DFT results

compound & space group & case & method & result \\
\hline
AuInO2 & R-3m & (11-20) surface, ending in AuInO2 over AuInO2 & r2SCAN meta-GGA & outer atoms move out from slab middle (Au) -0.09 Å; outer atoms move out from slab middle (In) -0.15 Å; outer atoms move out from slab middle (O) -0.02 Å \\
alpha-Al2O3 & R-3c & Ge on Al's site next to La on Al's site & r2SCAN meta-GGA & transition level above valence band (+3/+2) -0.49 eV; transition level above valence band (+2/+1) -0.10 eV; transition level above valence band (+1/-1) 4.83 eV \\
rhombohedral TeSe₂ & R-3m, No. 166 & native selenium interstitial, growth conditions giving the lowest defect formation energy & r2SCAN+rVV10 with HSE06 band edges & formation energy with Fermi level in mid gap 0.91 eV \\
(101) ThCr2Si2-type SrCo₂P₂ surface & I4/mmm, No. 139 & terminated by P over Co & r2SCAN meta-GGA & tensile surface stress averaged over directions 0.7 N/m \\
(001) tetragonal GdFe₂Si₂ surface & I4/mmm, No. 139 & terminated by half a plane of Gd over Si & r2SCAN meta-GGA & moment within spheres of topmost atoms (Gd) 7.11 μB; moment within spheres of topmost atoms (Fe) 2.51 μB \\
(001) monoclinic Cs₂NaCo(CN)₆ surface & P2₁/c, No. 14 & terminated by N over half a plane of Cs and C & r2SCAN meta-GGA & surface energy 0.22 J/m2 \\
KSn2Cl5 & I4/mcm & (001) surface, ending in half a plane of K over 2 Cl, from the bulk band edges & r2SCAN+rVV10 & ionization potential 5.36 eV \\
(201) tetragonal Th₂Pd₂In surface & P4/mbm, No. 127 & terminated by Pd over Th & r2SCAN meta-GGA & tensile surface stress averaged over directions 1.5 N/m \\